Calculated properties

Q: What does PBEsol+DMFT give for W3Nb in Pm-3n, cubic?
A: The largest persistent d-electron local moment in the paramagnet is 0.089 μB, the largest instantaneous d-shell magnetic moment is 1.709 μB and the quasiparticle mass enhancement is 1.028.

Task: estimate the PBEsol+DMFT result for Co2PdPt5 in I4/mmm, tetragonal.
Answer: largest persistent d-electron local moment in the paramagnet 1.780 μB, largest instantaneous d-shell magnetic moment 1.991 μB and quasiparticle mass enhancement 3.790

Task: estimate the PBEsol+DMFT result for RuAl2 in Fddd, orthorhombic (uniaxially strained by -1.5% along [010]).
Answer: largest persistent d-electron local moment in the paramagnet 0.012 μB and largest instantaneous d-shell magnetic moment 1.395 μB

Q: What does PBEsol+DMFT give for CrAl3Ga in R-3m, rhombohedral?
A: The largest persistent d-electron local moment in the paramagnet is 0.109 μB, the largest instantaneous d-shell magnetic moment is 1.903 μB and the quasiparticle mass enhancement is 1.207.

Task: estimate the PBEsol+DMFT result for FeP2 (iron diphosphide) in Immm, orthorhombic.
Answer: largest persistent d-electron local moment in the paramagnet 0.011 μB, largest instantaneous d-shell magnetic moment 1.551 μB and quasiparticle mass enhancement 1.107

Task: estimate the PBEsol+DMFT result for Fe2Ga2Si in C2/m, monoclinic (remark: doubtful: the result may owe much to the strain of another method's geometry).
Answer: largest persistent d-electron local moment in the paramagnet 0.439 μB, largest instantaneous d-shell magnetic moment 1.740 μB and quasiparticle mass enhancement 1.519

Task: estimate the PBEsol+DMFT result for Ru2FePd5 in I4/mmm, tetragonal (remark: not the ground state).
Answer: largest persistent d-electron local moment in the paramagnet 2.893 μB and largest instantaneous d-shell magnetic moment 3.014 μB

Task: estimate the PBEsol+DMFT result for MoN (molybdenum mononitride) in P63/mmc, hexagonal.
Answer: largest persistent d-electron local moment in the paramagnet 0.062 μB, largest instantaneous d-shell magnetic moment 1.668 μB and quasiparticle mass enhancement 1.112

Q: What does PBEsol+DMFT give for Fe8Ga in I4/mmm, tetragonal?
A: The largest persistent d-electron local moment in the paramagnet is 2.052 μB and the largest instantaneous d-shell magnetic moment is 2.488 μB.

Task: estimate the PBEsol+DMFT result for VSn2S6 in R-3, rhombohedral (cell parameters taken from ZrSn2S6).
Answer: largest persistent d-electron local moment in the paramagnet 0.578 μB, largest instantaneous d-shell magnetic moment 1.835 μB and quasiparticle mass enhancement 1.446

Task: estimate the PBEsol+DMFT result for Nb2BP in P63/mmc.
Answer: largest persistent d-electron local moment in the paramagnet 0.048 μB, largest instantaneous d-shell magnetic moment 1.688 μB and quasiparticle mass enhancement 1.063

Q: What does PBEsol+DMFT give for VFe4Pd in F-43m, cubic?
A: The largest persistent d-electron local moment in the paramagnet is 1.518 μB, the largest instantaneous d-shell magnetic moment is 2.260 μB and the quasiparticle mass enhancement is 3.583.

Task: estimate the PBEsol+DMFT result for Ti3GaC in Pm-3m, cubic.
Answer: largest persistent d-electron local moment in the paramagnet 0.145 μB, largest instantaneous d-shell magnetic moment 1.598 μB and quasiparticle mass enhancement 1.204

Q: What does PBEsol+DMFT give for RuNi4 in R-3m, rhombohedral?
A: The largest persistent d-electron local moment in the paramagnet is 0.330 μB, the largest instantaneous d-shell magnetic moment is 1.558 μB and the quasiparticle mass enhancement is 2.077.

Q: What does PBEsol+DMFT give for ordered W0.8Mo0.2 in C2/m, monoclinic?
A: The largest persistent d-electron local moment in the paramagnet is 0.057 μB, the largest instantaneous d-shell magnetic moment is 1.720 μB and the quasiparticle mass enhancement is 1.021.

Task: estimate the PBEsol+DMFT result for MnFe3 in P63/mmc.
Answer: largest persistent d-electron local moment in the paramagnet 3.272 μB and largest instantaneous d-shell magnetic moment 3.519 μB